Computed values

Compound; Symmetry; System; Method; Remark; Closest iron–nitrogen distance, charge state +1 [Å]; Fe dopant offset from the lattice site at q = +1 [Å]
α-Si3N4; P31c; substitutional Fe on the Si site, Wyckoff position 6c, coordinated by 4 N at an average distance of 1.74 Å; r2SCAN; this charge state isn't settled; 1.78; 0.09